According to PW6B95-D3(BJ)//ωB97X-D3(BJ), the product complex for the gas-phase ligand-exchange reaction AlF₃ + Zn(C₂H₅)₂ → Al(C₂H₅)F₂ + Zn(C₂H₅)F (singlet state) (remark: not checked against measurements) has a ΔH(298 K) relative to separated reactants of -133.8 kJ mol⁻¹. At the scalar-relativistic r²SCAN level, an isolated system of one neutral krypton atom and one neutral osmium atom (for the lowest state found, signed by the polarity of the osmium end) shows a μ(R = 2.4 Å) of -3.03 D, a μ(R = 2.6 Å) of -2.53 D, a μ(R = 2.8 Å) of -2.03 D, a μ(R = 3 Å) of -1.56 D and a μ(R = 3.25 Å) of -1.07 D. At the a collision-limit estimate on r²SCAN-D4//PBE0-D3(BJ) level, the gas-phase reaction BMe2(SiCl3) → BMe2 + SiCl3 (remark: not checked against measurements) shows an upper-limit estimate of log10(k_∞ / s⁻¹) at T = 200 °C of -18.8, an upper-limit estimate of log10(k_∞ / s⁻¹) at T = 300 °C of -12.2 and an upper-limit estimate of log10(k_∞ / s⁻¹) at T = 400 °C of -7.6. According to rev-vdW-DF2, NHCHCHNH adsorbed on Al/Ni-terminated NiAl(110) has a r(C–C) within the adsorbate of 1.41 Å. At the r²SCAN+rVV10 level, the etch step (*Ge)2(*SiBr)GeBr → (*Ge)2GeBr2 + *Si (Br moving from its neighbour; once the site has reacted with 1 Br2) on bare Si0.5Ge0.5(100), with buckled dimers (p(2×2)) (surface area of 1.22 nm² per cell) (remark: not checked against measurements; one random arrangement of the alloy; other bonds change too) shows a reaction energy (to the product, at the best site found) of 2.50 eV. According to ωB97M-V//PBE0-D3(BJ), the gas-phase reaction TiCp(NMe2)3 + NH3 → TiCp(NH2)(NMe2)2 + HNMe2 (remark: not checked against measurements; the barrier from the reactants' complex may be much higher) has a ΔH‡ (298 K), one step, relative to separated reactants of 71.0 kJ mol⁻¹, a one-step Gibbs free energy barrier at 298 K and 1 bar relative to the separated reactants of 125 kJ mol⁻¹, a one-step Gibbs free energy barrier at 500 K and 1 bar relative to the separated reactants of 160 kJ mol⁻¹ and a one-step Gibbs free energy barrier at 700 K and 1 bar relative to the separated reactants of 194 kJ mol⁻¹. At the r²SCAN with spin–orbit coupling + Boltzmann transport with a constant relaxation time level, BaCu in P6₃/mmc (r²SCAN geometry) (remark: the same calculation in r2SCAN missed its lab check on Hall coefficients for a constant mean free path; without dispersion, so weakly bound layers or chains may lie too far apart; a component's sign depends on the scattering that is assumed) shows a low-field ordinary Hall constant at 295 K for a field applied along the a direction (positive if hole-like) of -1.61 ×10⁻¹⁰ m³/C, an initial slope dρ_H/dB of the ordinary Hall resistivity at 295 K for B ∥ c (negative if electron-like) of -2.17 ×10⁻¹⁰ m³/C and an orientationally averaged weak-field ordinary Hall coefficient at 295 K of -1.79 ×10⁻¹⁰ m³/C. According to r²SCAN+rVV10, tetrakis(dimethylamido)hafnium adsorbed on a full inhibitor layer of trimethoxy(propyl)silane (bound by Si(nPr)(OMe)3 + H* → SiC5H13O2* + CH4O; 2.8 per nm²) on a-SiO₂ (4.1 OH/nm²) (A = 1.45 nm² per cell) (remark: not checked against measurements; one patch of a glass that a learned potential made; the slab has a lower form) has an adsorption energy for molecular (undissociated) adsorption, negative if favourable of -0.68 eV. At the HSE06 level, interstitial ruthenium in baddeleyite (ZrO₂) (remark: a lower state may be missing; less sure for a partly filled d or f shell; the host's gap may be too narrow; this method missed its lab check) shows a charge-state transition level (+1/0) referenced to the VBM of 3.77 eV, a charge-state transition level (+1/0) under the CBM of 1.49 eV, a charge-state transition level (0/-2) referenced to the VBM of 4.66 eV and a charge-state transition level (0/-2) under the CBM of 0.61 eV. According to HSE06, substitutional ruthenium on the titanium site in Pb₂ZrTiO₆ in R3m (remark: a charge may not be stable) has a max. stable charge state q of 3 e. According to harmonic transition-state theory on r²SCAN+rVV10//rev-vdW-DF2, the reaction Ru(EtCp)(dmpd)* → Ru(cyclo[C(CHCH3)CHCHCHCH])(dmpd)* + H* on Ru(0001) precovered with 3.8 NH per nm² (1.59 nm² cell, dmpd: 2,4-dimethylpentadienyl) (remark: the same calculation in rev-vdW-DF2 missed its lab check on clean surfaces' barriers; may be too fast, as any rise to the separated fragments isn't counted) has a 200 °C forward rate constant, log10(k/s⁻¹) of 8.3, a 300 °C forward rate constant, log10(k/s⁻¹) of 9.1 and a 400 °C forward rate constant, log10(k/s⁻¹) of 9.7. According to ωB97M-V//PBE0-D3(BJ), gaseous FeF (remark: a ground state's spin is unsure) has a ground-spin-state multiplicity of 6. According to HSE06, the fluorine–nitrogen complex (F_C–N_C) in 4H-SiC (4H polytype, charge +1, spin 1/2, on the hexagonal site of C and the quasi-cubic site of C, about C1 symmetry, nucleus: F with 1 Si at 1.61 Å, part of the defect, 2.24 Å from the atom with the most spin) (remark: this charge is never the stable one; in a test radical the isotropic part was over 25% off the all-electron value) has a principal fluorine-19 hyperfine coupling closest to zero of 182 MHz, a ¹⁹F principal hyperfine coupling constant (intermediate in magnitude) of 193 MHz, a largest-magnitude principal value of the ¹⁹F hyperfine tensor of 325 MHz and a core-polarization contribution to the isotropic ¹⁹F hyperfine constant of -25.8 MHz. At the PBE0-D3(BJ)//ωB97X-D3(BJ) level, the gas-phase dissociative electron attachment e⁻ + SiBr3I → SiBr3 + I⁻ (remark: not checked against measurements) shows a 0 K thermochemical threshold energy of -0.05 eV. According to LAK on r²SCAN geometries, an O atom (bonded to 2 In and 2 Zn at 1.94 to 2.14 Å) in amorphous oxide with a metal composition of In:Ga:Zn = 1:1:2 (non-defective cell, melt-quench realization 3) (remark: such values missed their lab check; a learned potential made the glass) has a C_Q (e²qQ/h) of ¹⁷O of 2.52 MHz. At the r2SCAN level, interstitial H near Si₃N₄ on polar Al₀.₂₅Ga₀.₇₅N faces (3.6 Å into the Al0.25Ga0.75N from interface 1, the metal face, (0001), of Al0.25Ga0.75N against Si3N4, bonded to 1 N at charge +1, bonded to 1 Al + 2 Ga at charge -1, Fermi level at the VBM of Al0.25Ga0.75N, against H2 molecules) (remark: one site in one model; the H stays a proton, with its electrons on the stack's own atoms; not checked against measurements) shows a ΔH_f (q = 0) of 2.41 eV. According to rev-vdW-DF2, CH₃CH(CH)NC(CH₃)NCH(CH)CH₃_ads on cobalt (0001) has a net Bader charge of the adsorbate of -1.38 e, a ΔΦ upon adsorption (1 adsorbate per 1.33 nm²) of -1.25 eV and a highest adsorbate normal-mode frequency (harmonic approximation) of 3077 1/cm. At the ωB97M-V//ωB97X-D3(BJ) level, the gas-phase dissociative ionization e⁻ + ZnMe(nPr) → ZnMe⁺ + nPr + 2 e⁻ (remark: not checked against measurements) shows a 0 K thermochemical threshold energy of 10.17 eV. At the r²SCAN+rVV10 level, a Pca2_1 HfO₂ (001) slab in vacuum (8 cation layers) (P ∥ c, 2 H₂O(ads) per face and 1 H⁺ transferred (+ face → − face) per 26 Å² cell) (remark: not checked against measurements) shows a cation layer 1–2 spacing change vs. bulk (layer 1 at the positive polar face) of -0.2 %, a cation layer 2–3 spacing change vs. bulk (layer 1 at the positive polar face) of -0.6 %, a cation layer 3–4 spacing change vs. bulk (layer 1 at the positive polar face) of -0.3 %, a cation layer 4–5 spacing change vs. bulk (layer 1 at the positive polar face) of -0.2 %, a cation layer 5–6 spacing change vs. bulk (layer 1 at the positive polar face) of -0.2 % and a cation layer 6–7 spacing change vs. bulk (layer 1 at the positive polar face) of 0.1 %. According to r2SCAN, an O atom (bonded to 3 In and 1 Ga at 1.87 to 2.35 Å) in amorphous oxide with a metal composition of In:Ga:Zn = 3:1:1 (non-defective cell, melt-quench realization 4) (remark: such values missed their lab check; a learned potential made the glass) has a C_Q (e²qQ/h) of ¹⁷O of -2.99 MHz and a quadrupole asymmetry parameter η of 0.64. According to PBEsol + Boltzmann transport, face-centered cubic Rh(100) coated with a thin melt-quenched Al₂O₃ film (overlayer of 52 atoms/nm², configurational average (n = 2), 116 Å² surface supercell) (remark: the same calculation in r2SCAN missed its lab check; a learned potential made the layer) has a 1 - p (0 for a specular surface) of 0.683 and an excess resistivity × film thickness per surface, thick-film limit of 4.58 μΩ cm nm. According to scalar-relativistic CCSD(T), an isolated system of one neutral gallium atom and one neutral palladium atom (lowest state identified, spin-unrestricted SCF) (remark: unlike r2SCAN's) has a number of spin-up minus spin-down electrons with the atoms 1 Å apart of 1. According to r2SCAN, Si3Ge (P-4m2) with C on 0.694% of the Si sites (2.5×10²⁰ cm⁻³) (ordered alloy, periodic array of neutral dopants, site beside 4 Si, at the undoped r2SCAN lattice, site symmetry -42m, no spin-orbit coupling) (remark: not checked against measurements; another form is close in energy, and other methods may prefer it) has an impurity scattering potential for electrons (rms matrix element times cell volume) at q = 0.38 Å⁻¹ and 0.18 eV from the conduction band edge of 33 eV Å³. At the CCSD(T)//PBE0-D3(BJ) level, the gas-phase reaction SnH3Et → SnH2Et + H shows an enthalpy of bond dissociation at 298 K of 319.7 kJ mol⁻¹.